Simulation summary

Ni3GeSi [P-6m2] by DFT (LDA) (remark: doubtful: it includes the strain energy of another functional's geometry) -> formation energy -0.5 eV per atom
Cs2K3CuBi2 [R3m] by DFT-r2SCAN -> formation energy -0.4 eV per atom
CaIrIn2 [Cmcm] by DFT-HSE06 (remark: doubtful: it includes the strain energy of another functional's geometry) -> formation energy -0.5 eV per atom
β-distrontium silicate [P2_1/c] by DFT-r2SCAN -> formation energy -3.3 eV per atom [experiment: formation enthalpy -2329 kJ/mol (monoclinic)]